First-principles data

Calculations on Fe2Ni3Zn (P4/mmm, #123) with DFT-PBE yield a total magnetic moment per atom of 1.09 μB per atom.

With rev-vdW-DF2, we obtain for ordered GeS0.5Se0.5 (P21/m, #11) (+3.6% (001) biaxial strain) a lattice constant a of 4.514 Å, a lattice parameter b of 3.929 Å, a lattice parameter c of 10.59 Å, a mass density of 4.531 g/cm3, a mean distance to the closest neighbouring atom of 2.496 Å and a shortest Ge–neighbor distance in the first coordination shell of 2.436 Å.

Calculations on ordered Ge2.5Sn0.5N4 (Pm, #6) (+1% (100) biaxial strain, out-of-plane dimension fixed) with DFT-PBEsol yield a calculated band gap E_g of 1.11 eV.

Calculations on VMoTe2 (P-3m1, #164) (fixed VMoSe2 cell) with DFT-PBEsol (remark: doubtful) yield an electronic density of states near the Fermi level (within about 0.2 eV) of 0.675 states/eV per atom and an average electron speed at the Fermi level of 4.304 10⁵ m/s.